DFT results

## Cu4IrTi [#216]
DFT-PBEsol results
directionally averaged bare plasma frequency: 3.214 eV
direction-averaged ρλ: 11.17 10⁻¹⁶ Ω m²
Hill-averaged Poisson ratio: 0.337
polycrystalline P-wave velocity: 5.243 km s⁻¹
transverse elastic wave velocity in the polycrystal: 2.598 km s⁻¹
Debye temperature from elastic wave velocities: 376.1 K

## AlNbO4 (aluminum orthoniobate) [#216]
DFT-HSE06 results
theoretical band gap: 6.6 eV

## Bi2O2Se [I4/mmm], -1% uniaxial strain along [100]
DFT-r2SCAN results
remark: without LO-TO splitting
highest Γ-point phonon frequency: 438 cm-1

## Sc4Nb4SnGe3 [I4mm]
HISS+SOC results
mean atomic volume: 19 Å³ per atom

## BeO4Zn3 [#121]
LDA (VWN) results
theoretical smallest valence-to-conduction band gap at the same k-point: 1.625 eV

## Ga2S5 [#12]
r²SCAN+D3(BJ) results
ρ_calc: 3.340 g cm⁻³
mean distance to the closest neighbouring atom: 2.269 angstrom
cell parameter a: 11.96 angstrom
b: 3.549 angstrom
c-axis lattice parameter: 8.646 angstrom
β (conventional cell): 125.7 °

## Mg2Pb4S3Se3 [Cm]
HISS results
mean atomic volume: 25 Å³ per atom

## Al4ScTi [#216]
PET-OMat-S (machine-learned potential) results
lowest optical phonon frequency at Γ (imaginary shown as negative): 140.4 cm-1